Simulation summary

| formula | symmetry | system | method | remark | result |
|---|---|---|---|---|---|
| amorphous Ga-Zn oxide (Ga:Zn = 2:1) | - | O atom (neighbours Ga at 1.86 Å (which has 5 O), Ga at 1.87 Å (4 O), Ga at 1.94 Å (4 O)), defect-free, quenched sample 3, 1 eV broadening, energy scale calibrated to ZnO's measured peak | r2SCAN with half a core hole | such values missed their lab check; a learned potential made the glass | O K-edge absorption onset at a cross section of 0.25 Mb 532.87 eV; intensity-weighted mean energy of the O K-edge absorption (528–548 eV) 539.37 eV; position of the 1st of 3 absorption peaks at the O K edge 535.3 eV; O K-edge photoabsorption peak location (no. 2 of 3) 538.4 eV; E_peak (O K-edge absorption, peak 3 of 3) 545.8 eV |
| amorphous In-Ga oxide (In:Ga = 1:5) | - | O atom (neighbours Ga at 1.83 Å (which has 4 O), Ga at 1.84 Å (5 O), Ga at 2.02 Å (5 O)), defect-free, quenched sample 4 | HSE06 ΔSCF on r2SCAN geometries | not checked against measurements; a learned potential made the glass | core-electron binding energy shift ΔCEBE of O 1s from the O mean in the defect-free film -0.01 eV |
| borosilicate glass with four B for every 15 Si, containing one interstitial Ir atom | - | EF = (E_VBM + E_CBM)/2 | PBEsol on r2SCAN geometries | not checked against measurements; the glass is a bond-switching model | thermodynamically stable charge state 0.00 e |
| otherwise uncovered (101̄0) surface of InN | - | reaction C2H5* + H* → C2H6(g) (recombinative desorption) at two top atoms that face each other across a trough (In-C2H5 and N-H), lateral cell area of 1.61 nm² | transition-state theory on HSE06-D3(BJ)//r2SCAN+rVV10 | r2SCAN+rVV10 missed its lab check on barriers | log10 kIS→TS (k in s⁻¹, IS = start of the path) at 400 °C 1.1; log10 kIS→TS (k in s⁻¹, IS = start of the path) at 550 °C 3.2; log10 kIS→TS (k in s⁻¹, IS = start of the path) at 700 °C 4.7 |
| cubic Cu (copper) | No. 225 | brittle cleavage along a (111) sheet of Ru solutes occupying Cu lattice sites, 6.03 Ru atoms/nm² (1 per 3 primitive surface cells), charge-neutral supercell, cleaved between atomic layers 2.06 Å apart | DFT (r2SCAN) | - | maximum local magnetic moment at large rigid separation 1.34 Bohr magnetons |
| α-cristobalite SiO2(101) with 4.9 single silanols per nm² | - | reaction O-Ga(NMe2)2* + H2O → O-Ga(NMe2)(OH)* + HNMe2 (co-reactant's ligand exchange; following O-H* + Ga(NMe2)3 → O-Ga(NMe2)2* + HNMe2; the grafted Ga is bonded to one O and one OH of the surface), 1.63 nm² cell | transition-state theory on HSE06-D3(BJ)//r2SCAN+rVV10 with a ωB97M-V cluster correction | r2SCAN+rVV10 missed its lab check on barriers; a barrierless path may exist; the products lie above the transition state | common logarithm of the rate coefficient in s⁻¹ for reaction from the adsorbed state at T = 100 °C 9.7; common logarithm of the rate coefficient in s⁻¹ for reaction from the adsorbed state at T = 200 °C 10.3; common logarithm of the rate coefficient in s⁻¹ for reaction from the adsorbed state at T = 300 °C 10.7; common logarithm of the rate coefficient in s⁻¹ for reaction from the adsorbed state at T = 400 °C 11.0 |
| reaction Ru(Me-amd)2(CO)2* → Ru(Me-amd)2(CO)* + CO* on Ru(10-15) precovered with 5.9 CO per nm² | - | 1.69 nm² cell, Me-amd: N,N'-dimethylacetamidinate | r2SCAN+rVV10//rev-vdW-DF2 | the same calculation in rev-vdW-DF2 missed its lab check on clean surfaces' barriers; the saddle has no imaginary mode on a rigid slab | forward activation barrier from the adsorbed reactant 0.67 eV; coverage-induced shift of the transition-state energy from its clean-surface value, both relative to the gas phase 0.38 eV |
| Si(001)-(2×1), bare except at the reaction site | - | reaction SiH2Cl* → SiH2* + Cl* (decomposition of an adsorbed fragment; the group's Cl moves to a surface Si atom that is three or more bonds from its site, and its Si atom bonds to a surface Si atom that is two bonds from its site) at the two atoms of one dimer (Si-SiH2Cl and Ge-Cl), lateral cell area of 2.36 nm² | RPBE//r2SCAN+rVV10 | r2SCAN+rVV10 missed its lab check on barriers; a state with two lone dangling bonds may have a lower, spin-polarized form; the reference surface relaxed to a lower form | barrier height 0.72 eV; reverse activation energy 0.93 eV |
| monoclinic HfO2 | P21/c | Ca on Hf's site next to interstitial Cu, charge +2, spin 1/2, about C1 symmetry, nucleus: Cu with 4 O at 1.80 to 1.83 Å, 1 Ca at 2.56 Å and 1 Hf at 2.60 Å, part of the defect, 3.86 Å from the atom with the most spin | hybrid DFT (HSE06) | not checked against measurements | ⁶³Cu quadrupole coupling constant CQ 66.9 MHz; quadrupole asymmetry parameter 0.01 |
| beta-gallium(III) oxide | No. 12 | defect pair of a germanium-on-gallium substitution and an aluminum-on-gallium substitution, charge +1, on the Ga site with 6 O at 1.94 to 2.07 Å and the Ga site with 4 O at 1.84 to 1.87 Å, atom: O with 1 Ge at 1.77 Å, 1 Al at 1.96 Å and 1 Ga at 2.03 Å, 1.8 Å from the defect | PBEsol ΔSCF on r2SCAN geometries | such values missed their lab check | O 1s BE shift referenced to the same crystallographic site in the pristine host 1.01 eV; O 1s core-level shift with respect to the site-averaged pristine bulk value 0.79 eV |
| polar Pca2_1 Hf₀.₅Zr₀.₅O₂(001) slab between the Ta faces of two TaN(111) electrodes shorted together | - | 8 cation planes thick, ordered alloy, rock-salt TaN strained to fit the film, abrupt single-domain model, polarization counted from cubic fluorite, with 1/2 F added for each outermost cation at its top interface, polarized toward the top interface, planes counted from the interface that the polarization points away from | r2SCAN+rVV10 | not checked against measurements; an electrode reconstructed | average Bader charge of the cations in cation plane 7 2.65 e; average Bader charge of the cations in cation plane 8 2.27 e |
| reaction 7/6 [Al(N(CH3)2)3]2(g) + TiI4(g) → TiAl(s) + 4/3 AlI3(g) + 7/2 HN(CH3)2(g) + 7/2 CH3NCH2(g) | - | - | r2SCAN+rVV10//rev-vdW-DF2 | this method missed its lab check, putting depositions too far uphill | reaction energy (electronic) 8.79 eV; reaction free energy ΔG(T = 200 °C, pi = 1 bar for each gas) 3.33 eV; reaction free energy ΔG(T = 300 °C, pi = 1 bar for each gas) 2.28 eV; reaction free energy ΔG(T = 400 °C, pi = 1 bar for each gas) 1.25 eV |
| reaction Al(acac)(CH3)2* → Al(acac)(CH3)* + CH3* on Al/Cu-terminated θ-CuAl2(101) | - | acac: acetylacetonate | harmonic transition-state theory on RPBE//rev-vdW-DF2 | the reactant is unbound in this method, so this means little | log10 kf(200 °C) in s⁻¹ 5.2; log10 kf(300 °C) in s⁻¹ 6.4; log10 kf(400 °C) in s⁻¹ 7.3 |
| cubic Al (aluminum) | No. 225 | random substitution of aluminum by iodine, defect-to-lattice-site ratio 2.9:100 | LDA on PBEsol geometries | many defects may have changed form on relaxing; a cell changed shape, which a film might not allow | electronic density of states at the Fermi energy, N(EF) 0.43 states/(eV atom) |
| isolated Ag adatom on W(110) under 3% biaxial compressive strain | - | - | DFT (PBEsol) | not checked against measurements | lowest hopping diffusion barrier 0.207 eV |
| ordered Hf₀.₅Zr₀.₅O₂ | No. 7 | defect pair of an oxygen-site vacancy and a scandium-on-hafnium substitution, polar orthorhombic phase, Hf and Zr in alternate (001) planes, charge +1, on the O site with 2 Hf at 2.04 to 2.13 Å and 1 Zr at 2.17 Å, atom: O with 1 Hf at 2.05 Å, 1 Sc at 2.13 Å and 1 Zr at 2.18 Å, 2.1 Å from the defect | HSE06 ΔSCF on r2SCAN geometries | such values missed their lab check | O 1s BE shift referenced to the same crystallographic site in the pristine host 0.13 eV; O 1s core-level shift with respect to the site-averaged pristine bulk value -0.11 eV |
| amorphous phase of In-Ga-Zn-O with 2:1:3 cation stoichiometry | - | Zn atom (bonded to 4 O; 2.39 Å from the defect) at interstitial H (charge +1; as a hydroxyl; nearest metals Zn at 2.4 Å, Zn at 2.4 Å, In at 2.5 Å, In at 2.6 Å and In at 2.7 Å) | HSE06 on r2SCAN geometries | such values missed their lab check; a learned potential made the glass | ⁶⁷Zn quadrupole coupling constant (C_Q) 17.9 MHz |
| a regular Zr-O bond near the interface of amorphous ZrO2 on amorphous Al2O3 | - | 1.3 Å into the amorphous ZrO2 from interface 1, total charge 0, reaction: Zr-O + H2 → Zr-H + H-O | hybrid DFT (HSE06) | one path at one site in one model; an end point may not be fully relaxed; the path dips below its end; not checked against measurements | ΔEFS vs. neutral site + H₂(g) 0.73 eV |
| hexagonal WC (tungsten carbide) | No. 187 | structure type WC, [21̄1̄0] tensile test at a constant 8 GPa confining pressure, otherwise relaxed, stress and strain zeroed after hydrostatic loading | DFT (r2SCAN) | - | volume strain εV in tension at ε = 1% 0.5 %; volume strain εV in tension at ε = 2.5% 1.4 %; volume strain εV in tension at ε = 5% 2.7 %; volume strain εV in tension at ε = 7.5% 4.0 %; volume strain εV in tension at ε = 10% 5.4 %; volume strain εV in tension at ε = 12.5% 6.5 % |
| near-interface O vacancy in a-Al₂O₃/β-Ga₂O₃(2̄01) | - | 3.7 Å deep in the a-Al₂O₃ layer measured from interface 1, bonded to 3 Al | TASK | one site in one model; a metastable level in HSE06; a lower structure may be missing; the same calculation in HSE06 missed its lab check | (+2/+1) charge-state transition level above the valence-band edge of β-Ga₂O₃ 3.79 eV |
| a free-standing (010) film of 6 cation layers cut from polar orthorhombic (Pca21) Hf0.5Zr0.5O2 | - | polar axis c, Hf and Zr in alternate planes, 2×1 cell, bare, doped with 1 Sr for Hf and 1 O vacancy per 53 Å² cell, dopants in the outermost cation layer | r2SCAN+rVV10 | this method missed its lab check; includes a lasting rearrangement of the host with the dopants in the middle; includes a rearrangement of a face with the dopants in the middle | E_seg (vs. film center, < 0 favorable) -1.309 eV per Sr |
| RhCl(CO)₂* + H* → Rh(CO)₂* + HCl* step on the (100) surface of Rh | - | - | rev-vdW-DF2 | this method missed its lab check; close to its periodic image, so may depend on the cell's size; the path's real top is probably higher; only an estimate, as no saddle converged; a reactant or product has no intact minimum | ETS − EIS, with the reactants adsorbed separately as the initial state 1.52 eV |
| gaseous Cr(CO)5(OH2)⁺ | - | doublet, cation of: aquapentacarbonylchromium | ωB97X-D3(BJ) | - | widest C–Cr–O angle 180 deg |
| amorphous Ga-Zn-O with Ga:Zn = 5:1 | - | O atom (bonded to 2 Ga and 1 Zn; 3.89 Å from the defect) at interstitial H (charge -1; as a hydroxyl; nearest metals Zn at 2.5 Å, Ga at 2.5 Å, Ga at 2.6 Å, Ga at 2.6 Å and Ga at 2.8 Å) | DFT (r2SCAN) | such values missed their lab check; a learned potential made the glass; metals trap two of the electrons | ¹⁷O quadrupole coupling constant (C_Q) 5.43 MHz; η (EFG) 0.38 |
| osmium adatom on iridium (100) | - | - | transition-state theory on PBEsol with r2SCAN+rVV10's prefactor | the same calculation in r2SCAN+rVV10 missed its lab check on barriers | rate constant k_hop(25 °C) per path, easiest direction 1.1e-12 s⁻¹; rate constant k_hop(100 °C) per path, easiest direction 8.3e-08 s⁻¹; rate constant k_hop(250 °C) per path, easiest direction 0.030 s⁻¹; rate constant k_hop(400 °C) per path, easiest direction 37 s⁻¹ |
| RP-phase Sr₅Ti₄O₁₃ co-doped with 1 La at the Sr site and 1 Sc at the Ti site per 2 f.u. | - | lowest-energy arrangement among those sampled, no residual stress, space group P1, a ≤ b on the ideal Ruddlesden-Popper lattice | PBEsol on r2SCAN+rVV10 geometries | this method missed its lab check | high-frequency dielectric constant along a 5.64; b-axis optical permittivity 5.64; optical dielectric constant along the c axis 5.47 |
| hydroxylated anatase TiO₂(001) surface (4.7 terminal OH/nm²) | - | F atom (bonded to Hf) of intact adsorbed HfF4, θ = 0.78 nm⁻² | r2SCAN ΔSCF on r2SCAN+rVV10 geometries | its lab check passed, but had no case like this; the real surface's full reconstruction is left out | F 1s binding energy (referenced to the vacuum level of the adsorbate-free surface, calibrated to one measured line) 689.70 eV |
| Ti-site Be in amorphous TiSi | - | average over sites | RPBE on r2SCAN geometries | not checked against measurements; a learned potential made the glass; only 1 site gave a value; sites were chosen for an easy hop of the host's atom | binding energy to a neighboring Ti vacancy (positive = attractive) -0.42 eV; vacancy-hop activation energy relative to Ti self-diffusion (migration barrier difference minus binding energy) -0.11 eV |
| cubic diamond (carbon) | - | native carbon interstitial, N↑ − N↓ equivalent to 1 μB at q = -1 and 0 μB at q = -2, higher-lying local minimum at q = -1 | DD-r2SCAN + one-dimensional multiphonon theory with HSE06 coupling | other routes probably dominate; such values missed their lab check badly, and real capture can be far faster | electron-capture cross section of the -1 charge state at room temperature, direct multiphonon process 7.7e-21 cm² |
| the reaction SiH3Cl* → SiH2Cl* + H* on Si-terminated PtSi(011) (axes b < a < c) precovered with 17.7 Pt per nm² | - | 1.58 nm² cell | harmonic transition-state theory on optB88-vdW//rev-vdW-DF2 | the same calculation in rev-vdW-DF2 missed its lab check on clean surfaces' barriers; the path may rise further; only an estimate, as no saddle converged; further bonds break past the saddle | log10 of the fraction of gas-phase collisions with the surface that lead to reaction at 300 °C 0.0 |
| bond scission step c-[C(CH₃)(SiCl₂)CHCHCHCH]* → c-[C(CH₃)(SiCl)CHCHCHCH]* + Cl* on the Sc/Si termination of ScSi(010) (lattice constants c < a < b) | - | - | harmonic transition-state theory on rev-vdW-DF2 | this method missed its lab check on barriers; the saddle is mainly another motion than the bond's breaking; further bonds break past the saddle | log10 kf(200 °C) in s⁻¹ 11.4; log10 kf(300 °C) in s⁻¹ 11.7; log10 kf(400 °C) in s⁻¹ 11.8 |
| amorphous In-Ga-O with In:Ga = 2:1 | - | O atom (bonded to 3 In and 1 Ga; 3.95 Å from the defect) at interstitial H (charge -1; as a hydroxyl; nearest metals Ga at 2.5 Å, In at 2.6 Å, In at 2.7 Å, Ga at 2.8 Å and In at 3.5 Å) | DFT (r2SCAN) | not checked against measurements; a learned potential made the glass; it may ionize in a larger cell; metals trap two of the electrons, and in HSE06 such forms are almost never as stable as charge +1; without the cell's charged background, about 0.2 eV higher per unit of positive charge; with the core hole its sign may differ | initial-state chemical shift of the O 1s binding energy from its mean in the defect-free film 0.08 eV; O 1s binding energy shift without final-state effects, relative to the same atom in the absence of the defect -0.05 eV |